DFT results

Q: What does DFT (PBE) give for a two-dimensional structure of arsenic triiodide (AsI$_{3}$)?
A: The m$_{h}$* (harmonic average over directions) is 1.386 m_e.

Task: estimate the hybrid DFT (HSE06) result for a sheet of ReVS4 (uniaxial strain of +1.5% parallel to the shortest primitive vector).
Answer: ionization energy 6.08 eV

Task: estimate the SCAN result for orthorhombic Mg$_{6}$SeTe$_{5}$ [Cmmm] (+0.8% biaxial strain parallel to (001)).
Answer: computed VBM–CBM gap 0.98 eV

Task: estimate the DFT (PBEsol) result for trigonal Al$_{3}$P$_{2}$As [P3m1] (under uniaxial strain of -0.75% in the [0001] direction).
Answer: a-axis length 3.924 Å, c-axis length 9.523 Å, mass per unit volume 2.848 g/cc, nearest-neighbor distance averaged over all atoms 2.376 Å, minimum first-shell coordination distance d$_{min}$ of Al 2.360 Å and largest Al–ligand distance in the first coordination shell 2.445 Å

Task: estimate the DFT (PBEsol) result for orthorhombic ordered Hf$_{0.75}$Zr$_{0.25}$Se$_{2}$ [Pmm2].
Answer: enthalpy of formation -1.05 eV per atom

Experiment gives unstrained ZrO2 (tetragonal, P42/nmc) a band gap of 5.8 eV.
Task: estimate the PBE0@PBE result for tetragonal zirconia ((001)-plane biaxial strain: -2.4%, cell clamped out of plane).
Answer: computed VBM–CBM gap 6.86 eV

Q: What does PW91 give for LaScAl2O6 [R32]?
A: The m$_{h}$* (harmonic average over directions) is 1.008 m_e.

Q: What does DFT (PBEsol) give for trigonal ordered Ga$_{0.5}$Al$_{0.5}$N [P3m1]?
A: The relative total energy (Cm phase taken as zero) is 1.84 meV per atom.